amorphous InGaZnO4 with a low mass density of 5.24 g cm⁻³, O atom (neighbours Ga at 1.86 Å (which has 4 O), In at 2.20 Å (5 O), In at 2.32 Å (5 O), In at 2.43 Å (5 O); 2.75 Å from the defect) at an O vacancy holding one H (charge +1; as H on metal; the missing O was bonded to 1 In, 1 Ga and 1 Zn; nearest metals Zn at 1.8 Å, In at 2.0 Å, Ga at 2.8 Å, Zn at 3.0 Å and Zn at 3.3 Å) / LAK ΔSCF on r²SCAN geometries (remark: not checked against measurements; a learned potential made the glass; the structure isn't a minimum in HSE06; without the cell's charged background, about 0.2 eV higher per unit of positive charge) / O 1s core-level shift (CLS) from the mean O binding energy in the pristine film: 0.15 eV
t-ZrO2 (P42/nmc), coherent with the (101) plane of the polar phase at +3% biaxial strain, in its own most stable orientation / r²SCAN+rVV10 (remark: the tetragonal cell is distorted, and is tetragonal only on average) / average Bader charge of Zr: 2.69 e / average Bader charge of O: -1.35 e
an O vacancy near the interface of amorphous SiO2 on monolayer MoS2, 2.5 Å into the amorphous SiO2 from interface 1, total charge +1, reaction: Si-H-Si → Si-Si + H on a nearby anion / HISS (remark: one path at one site in one model; not checked against measurements) / ΔE‡ (forward): 3.04 eV
grain-boundary Ta in fcc Ir, S11 (113)[1-10] symmetric tilt boundary, preferred segregation site, areal solute density 1/0.86 nm⁻² / r2SCAN / r_min(Ta–Ir) measured from the solute: 2.73 Å / Bader charge of the Ta solute: 1.77 e / Voronoi volume of the Ta solute: 15.1 Å3
Ti-doped wurtzite ZnO with Ti on 2.08% of cation sites and charge-compensating vacancies on 2.08% of cation sites, fully relaxed, single Zn46TiO48 SQS / HSE06 (remark: not checked against measurements) / thickness-mode electromechanical coupling coefficient kt²: 7.0 %
W on Zr's site in a stack of orthorhombic Hf0.5Zr0.5O2 between W(001) electrodes with 6.0 more O per nm², 2.6 Å from the outer electrode plane, interface 1, nearest neighbours 7 O, 7.5×10¹³ per cm² / HSE06 (remark: one site in one model) / electrons donated by the defect to the electrode (Bader): 0.19 / tungsten Bader charge: 2.44 e
BPSG dielectric containing three boron and two phosphorus atoms per 14 silicon atoms (represented by Si28B6P4O75), reaction P-O + H2 → P-H + H-O of one molecule with one P-O bond, one representative bond, r = 1.56 Å, attacked atom P (neighbors O ×4), leaving atom O (neighbors P ×1, Si ×1, bond angle 143°) / PBE0-D3(BJ) on r²SCAN+rVV10 geometries (remark: the same calculation in r2SCAN+rVV10 missed its lab check on reaction energies; the glass is a bond-switching model) / reaction energy relative to the gas-phase molecule and the pristine glass (negative = exothermic): 0.45 eV
sublimation Al2(C4H11N2)2(Me)4(s) → Al2(C4H11N2)2(Me)4(g) (C4H11N2 has SMILES CC(C)(C)N[NH-]), molecular crystal, space group Pca21, 4 formula units per primitive cell, hypothetical packing copied from the Ga analogue, an ordered model of a disordered crystal / r²SCAN+rVV10//rev-vdW-DF2 (remark: the same calculation in rev-vdW-DF2 missed its lab check on differences between like compounds) / E_sub (no ZPE or thermal corrections): 124.8 kJ mol⁻¹ / sublimation enthalpy at 298 K, estimated as the static lattice energy magnitude minus 2RT: 119.8 kJ mol⁻¹
decomposition of adsorbed MoF to Mo and F adatoms on the Si-terminated (10-11) face of hexagonal-phase MoSi2 / optB88-vdW//rev-vdW-DF2 (remark: this method puts whole depositions too far uphill) / ΔEr (each adsorbed species calculated separately): 0.56 eV
polar orthorhombic (Pca21) HfO2 with Al on 6.25% of the cation sites and Ta on 6.25% of the cation sites, (001) film at 0% biaxial strain, one quasi-random Hf28Al2Ta2O64 cell, single domain, axis 1 the long one and 3 along the polarization as counted from fluorite / r2SCAN (remark: not checked against measurements) / piezoelectric constant e33: -1.53 C m⁻² / piezoelectric constant e31: -2.85 C m⁻² / piezoelectric constant e32: -1.76 C m⁻² / piezoelectric constant e15: -0.53 C m⁻² / piezoelectric constant e24: 0.64 C m⁻²
periclase (MgO), P atom occupying an O lattice site, charge +2, spin 1/2, about C2 symmetry, nucleus: O with 6 Mg at 2.09 to 2.18 Å, 2.84 Å from the atom with the most spin, mean of 2 alike / r²SCAN on HSE06 geometries (remark: this charge is never the stable one) / ¹⁷O nuclear quadrupole coupling e²Qq/h: -0.97 MHz / N↑ − N↓ in the atom's Voronoi cell: 0.039 electrons
gas-phase reaction NiCl2 + H2 → NiHCl + HCl / transition-state theory on CCSD(T)//ωB97M-V (remark: not checked against measurements; the saddle lies below the separated products; the program warned about an electronic state; a large T1 diagnostic; oxidative addition wasn't searched) / log10 of the pseudo-first-order rate coefficient (s⁻¹) at 200 °C under 100 Pa of the co-reactant: -6.0 / log10 of the pseudo-first-order rate coefficient (s⁻¹) at 300 °C under 100 Pa of the co-reactant: -4.0 / log10 of the pseudo-first-order rate coefficient (s⁻¹) at 400 °C under 100 Pa of the co-reactant: -2.5
Ru(EtCp)(dmpd) adsorbed on Ru(0001) precovered with 5.0 O per nm², 1.59 nm² cell, dmpd: 2,4-dimethylpentadienyl / r²SCAN+rVV10//rev-vdW-DF2 (remark: the same calculation in rev-vdW-DF2 missed its lab check on clean surfaces) / surface binding energy of the adsorbate, Eb (negative if bound): -1.89 eV / E_ads − E_ads(clean surface), positive if weaker: 0.04 eV
hydrogen-terminated silicon (100) 2×1 surface with one hydrogen atom on every dimer atom, ordered monolayer of the alkyne C20H38 (Si-H* + R-C≡CH → Si-CH=CHR*, R = octadecyl), coverage 3.38 molecules nm⁻², 2 per surface cell / r²SCAN+rVV10 on rev-vdW-DF2 geometries (remark: this kind of calculation missed its lab check; such changes were mostly too negative) / work function shift ΔΦ on coating (vacuum-level step, excluding band bending): -0.87 eV
SiF4 adsorbed on Si-terminated NbSi2(10-12) / r²SCAN+rVV10//rev-vdW-DF2 (remark: the same calculation in rev-vdW-DF2 missed its lab check on binding energies) / harmonic free energy of adsorption at 10 Pa and 200 °C: 0.81 eV / harmonic free energy of adsorption at 10 Pa and 300 °C: 1.02 eV / harmonic free energy of adsorption at 10 Pa and 400 °C: 1.22 eV
interstitial O at the coincidence interface of B20 CoSi(001) with Ti(0001), one solute per 1.15 nm² of interface, lattice-matched at 6:15 surface cells with a 0° twist, mismatch strain of 3.4% and -0.5% taken up by Ti / RPBE (remark: the same calculation in r2SCAN missed its lab check; an idealized interface, with no sites tried inside the Ti; the partner has distorted; the interface was relaxed in a higher electronic state; the conductor would break within itself first) / change in Griffith work of interfacial separation per solute atom (Rice-Wang, negative if embrittling), solute on the CoSi fracture surface: 1.74 eV
α-quartz SiO2, complex formed by a N atom occupying an O lattice site and a H interstitial defect, charge +1, C1 symmetry, local vibrational mode: the only one, mainly a stretch of N-H / RPBE at r²SCAN's lattice / harmonic vibrational frequency: 3323 1/cm
the gas-phase reaction [BHMe2]2 → 2 BHMe2 / r²SCAN-D4//PBE0-D3(BJ) (remark: not checked against measurements) / dissociation enthalpy at 298 K: 107.0 kJ mol⁻¹
the reaction CHCHCHCHCHO* + O* → CHCCHCHCHO* + OH* on Mo(110) / RPBE//rev-vdW-DF2 (remark: not checked against measurements) / ΔEr (each adsorbed species calculated separately): 0.43 eV
an isolated pair of neutral P and Nb atoms, lowest electronic state found, head-on collision, by centre-of-mass energy / scalar-relativistic Hartree-Fock (remark: not checked against measurements) / minimum internuclear distance at a collision energy of 1000 eV: 0.528 Å / minimum internuclear distance at a collision energy of 3000 eV: 0.3553 Å
gaseous GaH3(thf), name: trihydrido(tetrahydrofuran)gallium / ωB97M-V without VV10//ωB97X-D3(BJ) / permanent dipole moment (PDM): 4.92 D
gas-phase reaction e + Ir(N2) → Ir⁺ + N2 + 2e / r²SCAN-D4//ωB97X-D3(BJ) (remark: not checked against measurements; a ground state's spin is unsure) / Eth (thermochemical, 0 K): 10.16 eV
monoclinic (P21/c) HfO2 with Sr on 6.25% of the cation sites and compensating vacancies on 3.12% of the O sites, with the dopants filling adjacent cation planes in turn, normal to the polar phase's b axis, stress-free, Hf30Sr2O62 cell / r²SCAN+rVV10 (remark: not checked against measurements) / shortest axis of the pseudocubic unit cell: 5.094 Å / intermediate edge length of the pseudocubic cell: 5.236 Å / length of the longest pseudocubic cell edge: 5.280 Å
Ga dangling bond (backed by three N) with added Cl near the interface of Al2SiO5 on GaN(0001), at a depth of 0.8 Å in GaN, measured from interface 1 between its Ga face (0001) and Al2SiO5 / HISS (remark: one site in one model; the site was built around H, so may be tight; a lower structure may be missing; the passivant also bonds to other atoms; not checked against measurements) / dissociation energy for release of a free Cl atom, defect charge q = 0 in both initial and final states: 2.54 eV / Eb vs. free Cl atom (EF = Ev + Eg/2 in GaN, > 0 if bound): 1.16 eV / Cl removal energy referenced to the free atom at EF = Ev + Eg of GaN (positive if bound): 2.54 eV